r2SCAN+rVV10 predicts that a free-standing (001) slab of monoclinic (P21/c) Hf0.5Zr0.5O2 with 6 cation layers (Hf/Zr planar ordering, 2×1 surface supercell, bare, 1 Be_Hf and 1 V_O per 53 Å² cell, dopants in the outermost cation layer at the face that was at the lower vacuum level before doping) (remark: not checked against measurements) has a mean Be ECoN of 2.8, an average bond length d_avg at the Be site of 1.599 Å, a ⟨q_Bader⟩ of Be of 1.74 e, a minimum Be–oxygen vacancy separation of 3.03 Å and a mean bond-vector change far from the dopant atoms of 0.01 Å.